Calculated properties

clean amorphous InGaZnO$_4$ surface, etch step *Ga + *OH + HCl(g) → *Ga-Cl + H2O(g) (HCl turning OH into H2O, with its Cl going to Ga; once the site has reacted with 1 HCl), periodic surface cell, 1.16 nm² in area by ωB97M-V//r2SCAN+rVV10 (remark: not checked against measurements; one patch of a glass that a learned potential made; other bonds change too) → overall reaction energy at the most favorable site found, separated reactants to separated products -0.68 eV
the reaction AlH2Br* → AlHBr* + H* on Al/Sc-terminated Al3Sc(111) by optB88-vdW//rev-vdW-DF2 (remark: this method puts whole depositions too far uphill) → ΔE$_r$ (each adsorbed species calculated separately) -0.45 eV
clean TiN(100), reaction Mo(PhEt)2 → Mo(PhEt)* + PhEt* (Mo(PhEt)2 = bis(ethylbenzene)molybdenum), 1.16 nm² of surface per supercell by RPBE//r2SCAN+rVV10 (remark: r2SCAN+rVV10 missed its lab check on barriers; from a constrained structure, not a true saddle) → barrier height measured from the adsorbed state 1.15 eV
gas-phase reaction YCp3 + HF → YCp2F + CpH by transition-state theory on CCSD(T)//PBE0-D3(BJ) (remark: not checked against measurements; the reactants first form a complex; the barrier from the reactants' complex may be much higher) → common logarithm of the pseudo-unimolecular rate constant in s⁻¹ at 200 °C with the co-reactant at 100 Pa 5.3, common logarithm of the pseudo-unimolecular rate constant in s⁻¹ at 300 °C with the co-reactant at 100 Pa 4.9, common logarithm of the pseudo-unimolecular rate constant in s⁻¹ at 400 °C with the co-reactant at 100 Pa 4.7
saturated AlN(10$\bar{1}$0) with one Al–NH$_2$ bond per topmost Al and one N–H bond per topmost N, band of the antisymmetric deformation of CH3 bonded to N (12 modes per cell) at the reacting site after the step N-H* + Hf(NMe2)4 → N-Hf(NMe2)3* + HNMe2, computational cell 0.9 nm² in area by rev-vdW-DF2 (remark: the product may have lower forms) → intensity-weighted band centre (harmonic) 1429 cm-1
bare monoclinic HfO2(001), Cl atom (in ClMoO2; bonded to Mo, and to Hf of the surface) of reacted MoO2Cl2 (split into ClMoO2 (on Hf and O) and Cl (on Hf)), coverage 0.95 per nm² by HSE06 ΔSCF on r2SCAN+rVV10 geometries (remark: not checked against measurements; the surface is metastable, as it has a lower form; other products may be lower) → Cl 2p3/2 BE shift (reference: Cl attached to Mo in MoO$_2$Cl$_2$ vapor) -2.68 eV
EtNH2 adsorbed on Ru(0001), with a quarter layer of O in hcp hollows (2×2), coverage 0.99 × 10¹⁴ cm⁻², molecular state by r2SCAN+rVV10 (remark: not checked against measurements) → energy of adsorption, negative when adsorption is favorable -1.83 eV
interstitial O in a stack of amorphous ZrO2 between TiN(001) electrodes with 5.2 more O per nm², 2.3 Å inside the electrode from interface 1, 8.6×10¹³ per cm² by DFT-HSE06 (remark: one site in one model; the defect moves or rebonds away from this site; includes a wider rearrangement of the stack; another form of the defect shifts it differently; only its sign was checked against measurements) → change in the barrier to electrons at the gate electrode (positive when the effective work function goes up) -0.12 eV
gaseous InBr3(SMe2)⁻, doublet, anion of: tribromo(dimethyl sulfide)indium by ωB97X-D3(BJ) → highest Br Hirshfeld spin population 0.16, Hirshfeld spin population on the dimethyl sulfide ligand 0.01
the reaction Si2H6* → 2 SiH3* on Mo(110) precovered with 4.5 N(CH3)2 per nm², 1.12 nm² cell by optB88-vdW//rev-vdW-DF2 (remark: the same calculation in rev-vdW-DF2 missed its lab check on clean surfaces' barriers; it may split as it lands; only an estimate, as no saddle converged) → activation energy (E$_a$) relative to the adsorbed reactant state 1.01 eV
Zn-for-Ni substitution at the Σ5 (310)[001] symmetric tilt grain boundary in NiAl of CsCl type, one Ni atom replaced by solute per 0.78 nm² of GB, 1.2 Å from the boundary plane by DFT-r2SCAN (remark: not checked against measurements) → segregation energy relative to a substitutional site in bulk NiAl (negative = favorable segregation) -0.64 eV
CCHCHCC adsorbed on Ir(211) by rev-vdW-DF2 → shortest C–Ir bond length between adsorbate and surface 2.01 Å, C–C bond length in the adsorbate 1.45 Å, intramolecular C–H bond length of the adsorbed species 1.09 Å
amorphous SiO$_2$ surface with an OH density of 4.1 nm⁻², MoOCl4 adsorbed, 1.45 nm² of surface per supercell by optB88-vdW//r2SCAN+rVV10 (remark: not checked against measurements; one patch of a glass that a learned potential made; the slab has a lower form) → E$_{ads}$ of the molecule (negative = bound) -0.95 eV
phosphosilicate glass with one P to eight Si (modelled as Si32P4O74), reaction P=O + NH3 → P(NH2)-OH of one molecule with one P=O bond, at one 1.45 Å bond picked for a low transition state, with the attacked P bonded to 4 O, and the double bond's O to 1 P by PBE0-D3(BJ) on r2SCAN+rVV10 geometries (remark: barely checked against measurements; the glass is a bond-switching model; probably about 0.2 eV too low, to judge by coupled cluster on molecules) → transition state energy E$_{TS}$ (referenced to the free gas and pristine glass) 1.14 eV
β-Si$_3$N$_4$(0001) with 6.0 OH/nm² and 6.0 NH/nm², reaction O-H* + Hf(MeCp)2Me2 → O-Hf(MeCp)Me2* + MeCpH (Hf(MeCp)2Me2 = dimethylbis(methylcyclopentadienyl)hafnium), 1.50 nm² of surface per supercell by HSE06-D3(BJ)//r2SCAN+rVV10 (remark: r2SCAN+rVV10 missed its lab check on barriers; a lower path may exist; the slab has a lower form) → barrier height measured from the adsorbed state 1.77 eV, apparent activation energy relative to the separated reactants 0.92 eV
isolated slab with 2 metal-atom layers built from bulk non-polar Pbcn ZrO$_2$ in the (001) orientation, clean slab, indexed to a 5.0 × 5.6 × 5.2 Å bulk cell by HSE06 on r2SCAN+rVV10 geometries (remark: not checked against measurements; the Pbcn crystal isn't quite a minimum; the film left that phase as it relaxed, and what it became depends on the search) → slab energy in excess of the bulk crystal divided by the total area of both surfaces 1.127 J m⁻², energy above the bulk monoclinic (P21/c) polymorph 1105.1 meV per cation, size of the vacuum-level shift from one face to the other 0.00 eV